{"formula": "Ga₃PSb₂", "sg": "P3m1, No. 156", "case": "P = 4.5 GPa", "xc": "PBEsol0", "remark": "doubtful: the step to a band edge, which was taken from another method's bands, may not hold here", "calculated smallest direct gap [eV]": 0.351}
{"formula": "zinc-blende GaSb", "sg": "F-43m", "case": "+3% uniaxial strain along [110], other dimensions held", "xc": "B3LYP", "calculated smallest direct gap [eV]": 0.489, "expt.": "unstrained GaSb (F-43m): band gap 0.73 eV (298 K)"}